| crystal | symmetry | case | observed | method | remark | result |
|---|---|---|---|---|---|---|
| BaCo2Si2 | I4/mmm | - | - | PBEsol | without LO-TO splitting | highest Γ-point phonon frequency 407 cm-1 |
| Hg5S2Se3 | R3m | - | - | r2SCAN | - | formation energy per atom -0.24 eV/atom |
| BaMgPtO3 | C2/m | - | - | PBEsol | - | formation energy per atom -1.80 eV/atom |
| Mg3YZn4 | P4/mmm | - | - | OFR2 | - | formation energy per atom -0.18 eV/atom |
| AgBiOSe | P4/nmm | - | - | HSE06+D3(BJ) | - | calculated Eg (direct) 1.534 eV |
| TaFe2In | Fm-3m | - | - | MACE-MPA-0 (machine-learned potential) | - | lowest ω_opt(Γ) (< 0 if imaginary) 147.0 cm-1 |
| Y2Sc3In2N7 | R3m | ε_biax = -4.5% in the (0001) plane, all other strains zero | - | HSE06 | - | ⟨dNN⟩ 2.237 Å; shortest Sc nearest-neighbour distance 2.195 Å; longest Sc bond length in the first coordination shell 2.223 Å |
| Li2PbSnS2Se2 | C2 | - | - | r2SCAN | - | unit-cell parameter a 10.65 Å; b 6.857 Å; c-axis lattice parameter 6.801 Å; mass density 4.803 g/cm³; ⟨dNN⟩ 2.510 Å; ∠(a, c) of the conventional cell 128.5 ° |
| chalcopyrite CdSnAs2 | - | - | formation enthalpy -60.7 kJ/mol | SOGGA | - | formation energy per atom -0.05 eV/atom |
| Cs2Pb2I2Cl3Br | Amm2 | shear strain of +1.8% between the [100] and [001] directions | - | r2SCAN | - | ΔE vs. the undeformed cell 0.200 meV per atom; τ 0.090 GPa |
| Al6Ge5 | R-3c | - | - | PBEsol | without LO-TO splitting | highest Γ-point phonon frequency 348 cm-1 |
| Ca2LiO2Br | R-3m | - | - | PBEsol | - | formation energy per atom -2.44 eV/atom |
| ZnSnCl6 | R-3 | - | - | PBEsol | - | conduction-band effective mass 0.48 m0 |
| SrPb3O4 | I4mm | - | - | rVV10 | doubtful: the cell and its end members may not have kept one structure | PbO–SrO mixing energy (P4/nmm endmembers as reference) 5.172 meV per atom |
| Z-phase TaCrN | P4/nmm | -1.5% biaxial strain in the (001) plane | - | r2SCAN | - | cell volume per atom 10.8 Å³/atom |
| V4AuCuC2 | P-6m2 | - | - | r2SCAN | - | resistivity ρ at 300 K 35.3 μΩ-cm |